MGGAC predicts that BBrClI (P2₁/m) (+1% biaxial strain in the (010) plane) has a theoretical direct band gap of 4.561 eV.
QSGW gives Al₂CaO₆Zr (R32) a theoretical direct band gap of 6.778 eV.